DFT results

| compound | space group | system | theory | remark | result |
|---|---|---|---|---|---|
| ordered CaS0.5Se0.5 | R-3m, rhombohedral | (0001) biaxial strain, ε = -0.75% | DFT (r2SCAN) | - | mean atomic volume 24.4 A^3/atom |
| Al3NPAs | P3m1, trigonal | (11-20) biaxial strain, ε = -0.5% | hybrid DFT (HSE06) | - | calculated minimum vertical band gap 0.211 eV; total energy per atom referenced to zero strain 0.753 meV/atom; avg. in-plane stress (+ = tension) -1.233 GPa |
| AgCu2SbS4 | I-42m, tetragonal | - | SevenNet-l3i5 (machine-learned potential) | - | lowest zone-center optical phonon frequency (negative if imaginary) 38.48 cm⁻¹ |
| SnGeSi | Imm2, orthorhombic | - | DFT (LDA) | without LO-TO splitting | highest optical phonon frequency at Γ 432 cm⁻¹ |
| ordered Ba0.5Ca0.5 | Cmmm, orthorhombic | - | DFT-PBEsol | - | electrical resistivity at 300 K 44.3 μΩ·cm |
| KLaTi2O6 | C2/m | - | r2SCAN+D3(BJ)-ATM | - | E_f -3.26 eV/atom |
| Mg2Cd2ZnS5 | I-4m2, tetragonal | - | PET-MAD-S 1.6 (machine-learned potential) | without LO-TO splitting | highest optical phonon frequency at Γ 396 cm⁻¹ |
| Cu2ZnGeTe3S | Cm, monoclinic | - | DFT (r2SCAN) | - | maximum zone-centre phonon frequency ω_max of the modelled cell 301.2 cm⁻¹; energy of mixing ΔE_mix (reference states: Cu2ZnGeTe4 and Cu2ZnGeS4, both in space group I-42m) 28.11 meV/atom |
| Pt2PdAl | Fmmm, orthorhombic | - | DFT-PBEsol | without LO-TO splitting | highest optical phonon frequency at Γ 312 cm⁻¹ |
| L12 Pd3Sn | Pm-3m | +3% biaxial strain in the (110) plane | vdW-DF3-opt1 | without LO-TO splitting | highest optical phonon frequency at Γ 214 cm⁻¹ |
| HfTiMoNi | P4mm, tetragonal | - | hybrid DFT (HSE06) | - | calculated E_g 0.00 eV |
| Rb2PdF5 | P4/mmm | - | hybrid DFT (HSE06) | without LO-TO splitting | highest optical phonon frequency at Γ 541 cm⁻¹ |